Computed values

formula & space group & system & observed & functional & remark & result \\
\hline
Sr$_{21}$B$_6$N$_{20}$ & P2 & neutral N vacancy, N-rich & - & r2SCAN meta-GGA & - & formation energy 0.47 eV \\
LiScRh$_4$Ga$_2$ & R$\bar{3}$m & - & - & r2SCAN meta-GGA & - & calculated energy band gap 0.00 eV \\
TiPt$_5$Al & P4/mmm & - & - & r2SCAN meta-GGA & - & ρ 16.03 g/cc; energy above the convex hull of competing phases 18 meV/atom; cohesion energy 6.12 eV/atom; electronic density of states at the Fermi level N(E$_F$) 0.33 per eV per atom \\
Pd$_3$Hg & I4/mmm & - & - & r2SCAN meta-GGA & - & volume 16.1 Å³/atom \\
BaSrI4 & P2/m & (001) surface & - & r²SCAN+rVV10 & - & ionization potential (IP) 7.02 eV \\
Li$_2$Pt$_8$Cu$_5$ & P2/m & - & - & r2SCAN meta-GGA & - & modulus of rigidity 75 GPa; Young's modulus of elasticity 200 GPa \\
Ru$_{14}$B$_9$ & P6$_3$/mmc & - & - & r2SCAN meta-GGA & - & incompressibility 323 GPa \\
Ca$_2$AlSbO$_6$ & P2$_1$/c & - & - & HSE06 hybrid DFT & - & calculated direct band gap 5.33 eV; calculated band gap with SOC 5.24 eV \\
CaCu15ZnGa15Te32 & P1 & - & - & r2SCAN meta-GGA & - & modulus of rigidity 25 GPa; Young's modulus of elasticity 64 GPa \\
MnPt$_5$ & Cmmm & - & - & r2SCAN meta-GGA & - & formation energy from the elements -0.36 eV/atom \\
CrRu11AlGe11 & P3 & - & - & HSE06 hybrid DFT & - & calculated energy band gap 0.35 eV \\
Sc$_2$O$_3$ & Pbcn & interstitial F atom & - & the study of a defect (r²SCAN, against HSE06's band edges) & - & E$_{form}$ (mid-gap Fermi level, growth conditions favoring the defect) 1.91 eV; fluorine interstitial defect formation energy relative to the pure element, with the Fermi level at midgap -1.41 eV \\
NiSi & Cmcm & - & NiSi (B31 (MnP type), Pnma): density = 5.86 g/cm³ & r2SCAN meta-GGA & - & ρ 5.80 g/cc; cohesion energy 4.91 eV/atom; electronic density of states at the Fermi level N(E$_F$) 0.283 per eV per atom \\
VMn$_5$Sn$_{10}$Sb$_2$ & F222 & (0 1 0) surface & - & r2SCAN meta-GGA & on the Sn side of (010), next to Mn & H$_2$ dissociation barrier starting from the gas-phase molecule at the r2SCAN level 0.41 eV; r2SCAN transition-state energy for H$_2$ dissociation 0.41 eV; r2SCAN energy of H$_2$ fragments coadsorbed on neighboring sites -0.06 eV \\
Ir$_3$Si & I4/mcm & - & - & r2SCAN meta-GGA & - & magnetization M 0.00 μ_B/atom \\
Sc$_2$HfN$_3$ & Immm & (1 5 0) surface & - & r2SCAN meta-GGA & - & surface formation energy 1.86 J/m² \\
BaTiTeO$_6$ & P312 & O vacancy & - & the study of a defect in HSE06 (with r²SCAN's lattice and size correction) & - & E$_C$ − E$_D$ (HSE06) 1.83 eV; ΔE between deepest V$_{anion}$ level and nearest band edge (HSE06) 1.83 eV \\
Li2MgSnS4 & Pc & - & - & r²SCAN+rVV10 & - & modulus of rigidity 17 GPa; Young's modulus of elasticity 44 GPa \\
CsPt$_2$Sn & Pmmn & - & - & r2SCAN meta-GGA & - & ρ 8.87 g/cc; cohesion energy 4.24 eV/atom; electronic density of states at the Fermi level N(E$_F$) 0.356 per eV per atom \\
RbHf$_4$N$_5$ & R$\bar{3}$m & - & - & r²SCAN+rVV10 & - & formation energy from the elements -1.76 eV/atom \\
Ni$_2$Au$_3$Zn$_2$Ga & P4/mmm & - & - & r2SCAN meta-GGA & - & volume 14.2 Å³/atom \\
Cu$_{17}$AlP$_9$ & Pmm2 & - & - & r2SCAN meta-GGA & - & ρ 6.25 g/cc; energy above the convex hull of competing phases 21 meV/atom; cohesion energy 3.86 eV/atom; electronic density of states at the Fermi level N(E$_F$) 0.38 per eV per atom \\
AsP & Pnma & (0 0 1) surface & - & r²SCAN+rVV10 & - & surface formation energy 0.13 J/m² \\
KBaSrYTi$_4$O$_{12}$ & Pmm2 & - & - & HSE06 hybrid DFT & - & volume 12.9 Å³/atom \\
ZnHf$_4$N$_3$ & P6$_3$/mmc & - & - & r2SCAN meta-GGA & - & ρ 12.61 g/cc; energy above the convex hull of competing phases 62 meV/atom; cohesion energy 6.63 eV/atom; electronic density of states at the Fermi level N(E$_F$) 0.32 per eV per atom \\
Na$_2$AgAs & Pnma & - & - & HSE06 hybrid DFT & - & calculated energy band gap 1.39 eV \\
RbCuF3 & Pm-3m & - & - & r2SCAN meta-GGA & - & site magnetic moment (max.) 0.77 Bohr magnetons; magnetisation μ$_{0M}$ 0.17 T; absolute value of the spin polarization at E$_F$ 100 %; magnetic energy difference ΔE = E$_{other}$ − E$_{FM}$ (lowest-energy other order) 21.3 meV per magnetic atom \\
K$_2$Au$_3$Te$_3$ & P$\bar{6}$2m & neutral K vacancy, K-rich & - & r2SCAN meta-GGA & - & formation energy 2.90 eV \\
Ca$_2$Cd$_2$As$_2$Se & R$\bar{3}$m & - & - & G0W0 with spin-orbit coupling & - & calculated energy band gap 1.76 eV \\
CdIn30TcSe40S8 & P1 & - & - & r²SCAN+rVV10 & - & ρ 5.86 g/cc; energy above the convex hull of competing phases 80 meV/atom; cohesion energy 3.36 eV/atom; electronic density of states at the Fermi level N(E$_F$) 0.00 per eV per atom \\
YCuO2 & P63/mmc & - & - & r²SCAN+U & - & surface energy weighted by Wulff facet area fractions 1.02 J/m²; flatness of the Wulff construction 1; degree of elongation of the equilibrium particle shape 1.67; formation energy of a 5 nm nanoparticle -2.539 eV/atom \\
LiGaMo$_4$O$_8$ & F$\bar{4}$3m & - & - & r²SCAN+U & - & magnetization M 0.00 μ_B/atom \\